Computed values

formula	space group	system	functional	remark	result	experiment
Ag$_{3}$WO$_{3}$F$_{3}$	R3	-	PBEsol	-	ρ$_{calc}$ 7.205 g/cc; mean nearest-neighbor separation 2.018 Å; lattice parameter along the a axis 5.953 Å; lattice parameter c 13.80 Å; average of the 6 shortest interatomic distances from the Ag site 2.528 Å	-
Sr$_{3}$CaN$_{2}$Br$_{2}$	R$\bar{3}$m	-	r2SCAN	-	electron effective mass 0.47 m0	-
AgInZrSe$_{3}$	P2$_{1}$/m	-	optB88-vdW	-	cell volume per atom 25.8 Å^3/atom	-
B3 MgO	-	-	G0W0+BSE	-	n at 589 nm including e–h interaction 1.738	MgO (periclase, Fm-3m): refractive index = 1.74 (visible light)
Cu$_{2}$CdGeS$_{2}$Se$_{2}$	Fmm2	-	SevenNet-l3i5 (machine-learned potential)	-	softest optical mode frequency at q = 0 (negative if unstable) 48.61 cm-1	-
In$_{5}$N$_{2}$As$_{3}$	I$\bar{4}$m2	-	r2SCAN	-	computed band gap 0.00 eV	-
NiAg$_{3}$	P4/mmm	-	PET-OMat-S (machine-learned potential)	-	softest optical mode frequency at q = 0 (negative if unstable) 88.17 cm-1	-
SnGeSi	P3m1	+1% biaxial strain in the (0001) plane	PBEsol	-	softest optical mode frequency at q = 0 (negative if unstable) 43.43 cm-1	-
MgTiGa2	P4/mmm	+1.6% uniaxial strain along [001]	AM05	-	DOS within ~0.2 eV of E$_{F}$ 0.372 states/eV per atom; mean Fermi speed 5.269 10⁵ m/s; strain energy E$_{s}$ 1.855 meV atom⁻¹; uniaxial stress σ (positive in tension) 2.405 GPa	-
Ti$_{4}$N$_{2}$PSe	P$\bar{6}$m2	-	r2SCAN	-	ρ(300 K) 24.3 μΩ·cm	-
SbN$_{2}$SeS	C2/m	-	HSE12s	doubtful: it includes the strain energy of another functional's geometry	alloy formation enthalpy from the C2/m parent compounds SbN$_{2}$Se$_{2}$ and SbN$_{2}$S$_{2}$ 0.191 meV atom⁻¹	-
AcCuTeO$_{6}$	P312	-	r2SCAN	doubtful	reciprocal of the direction-averaged inverse hole effective mass 4.978 m0	-
ordered Cs$_{0.5}$K$_{0.5}$H	R3m	-	PBEsol	-	low-frequency dielectric constant 8.2	-
SiIn	Amm2	-	r2SCAN	-	heat of formation 0.37 eV/atom	-
MgGeSe$_{2}$	P$\bar{3}$m1	-	vdW-DF-cx	-	electron effective mass 0.15 m0	-
Mg3RhAg2	P4/mmm	-	PET-OMAD-S (machine-learned potential)	-	cell volume per atom 16.6 Å^3/atom	-
Ba$_{3}$Fe$_{2}$PbO$_{9}$	P$\bar{3}$m1	-	HSE12s	not the ground state	magnetization M 0.53 μB/atom	-
MgIr$_{2}$Sn$_{2}$	P$\bar{3}$m1	+1.5% biaxial strain in the (11-20) plane	PET-OMat-S (machine-learned potential)	-	cell volume per atom 19.6 Å^3/atom	-
cassiterite (SnO$_{2}$)	-	-1% uniaxial strain along [001]	PBEsol on HSE06 bands with spin–orbit coupling	-	isotropically averaged electron mobility μ$_{e}$ at 300 K 356.8 cm² V⁻¹ s⁻¹; μ$_{n}$ (∥ stress, 300 K) 457.4 cm² V⁻¹ s⁻¹; μ$_{n}$ (⊥ stress, avg., 300 K) 306.6 cm² V⁻¹ s⁻¹	unstrained SnO2 (P42/mnm): electron mobility = 240 cm²/(V s) (approximate)
LiCaP	P$\bar{6}$2m	-	PET-MAD-S 1.6+D3(BJ) (machine-learned potential)	-	bulk modulus B 52 GPa	-
Ga2SbTe2Se2	Cm	-	LAK	-	DOS within ~0.4 eV of E$_{F}$ 0.406 states/eV per atom	-
Sn$_{5}$SSe$_{3}$Te	R3m	-	HSE12	-	computed minimum vertical band gap 0.392 eV	-
Na2CaHfTe4	P2/m	-2.4% biaxial strain in the (001) plane	PET-OMAD-S (machine-learned potential)	-	strain energy E$_{s}$ 6.644 meV atom⁻¹; mean biaxial stress (tension positive) -1.500 GPa	-
Ti$_{3}$Cu	Immm	-	PET-OMat-S (machine-learned potential)	without LO-TO splitting	highest phonon wavenumber at q = 0 (without LO–TO splitting) 274 cm-1	-
La$_{3}$AuCu$_{2}$	P4/mmm	-	vdW-DF2	-	cell volume per atom 27.9 Å^3/atom	-
VWRhPt	Pmmm	+1.5% shear strain between [100] and [001]	r2SCAN	-	mean nearest-neighbor separation 2.702 Å; shortest Pt–neighbor distance in the first coordination shell 2.702 Å; maximum first-shell bond length around platinum 2.746 Å	-
Hf$_{5}$Pd	P4/mmm	-	PBEsol+SOC	-	DOS within ~0.2 eV of E$_{F}$ 1.040 states/eV per atom	-
Sc2BiSbSe2	P4mm	-	rev-vdW-DF2	-	DOS within ~0.4 eV of E$_{F}$ 0.490 states/eV per atom	-
ordered InSe$_{0.5}$S$_{0.5}$	R3m	-	r2SCAN+D3(BJ)	-	ρ$_{calc}$ 5.066 g/cc; mean nearest-neighbor separation 2.583 Å; lattice parameter along the a axis 3.946 Å; lattice parameter c 24.85 Å; average of the 4 shortest interatomic distances from the In site 2.634 Å	-
FrRuCl2F4	P-1	-	HSE06	not the ground state	largest on-site spin moment 1.850 Bohr magnetons	-
AgPbBr$_{3}$	Pm	+2.4% biaxial strain in the (001) plane, other dimensions held	sX-LDA	-	computed band gap 3.29 eV	-
TaMoRh$_{6}$	P$\bar{6}$m2	-	HSE06	doubtful: it includes the strain energy of another functional's geometry	heat of formation -0.54 eV/atom	-